DFT results

[SOGGA] ordered Cd0.375Zn0.625O (P3m1, trigonal), Ni_Zn (site 5 of 5), on 1 of 15 sublattice sites (remark: doubtful: it includes the strain energy of another functional's geometry): energy of substitution = 2.31 eV
[PBEsol] Ta3Zn2N (P4132, cubic), Nb_Ta, on 1 of 12 sublattice sites: energy of substitution = -0.13 eV
[HSE06] La2Au7Al3 (P2/m, monoclinic), Ga_Al (next to 2 Al and 6 Au), on 1 of 6 sublattice sites: energy of substitution = 0.25 eV
[r²SCAN+D3(BJ)] Sb2SSe2 (R3m, rhombohedral), As_S, on 1 of 7 sublattice sites: energy of substitution = 1.03 eV
[BEEF-vdW] 4H-NbSe2 (P-6m2), Hf substituting for Nb (site 3 of 3), 1 in 12 (remark: doubtful: it includes the strain energy of another functional's geometry): energy of substitution = -0.60 eV
[HSE06] MgCo4Ga3 (R-3m, rhombohedral), Ge_Ga (8-fold site), on 1 of 12 sublattice sites: energy of substitution = 0.13 eV
[r²SCAN] Ag3SnSe3 (R-3, rhombohedral), Ga_Sn, on 1 of 4 sublattice sites: energy of substitution = 0.01 eV
[r²SCAN+rVV10] Hf2AgCu (P4mm), Ni substituting for Ag, 1 in 8: energy of substitution = -0.28 eV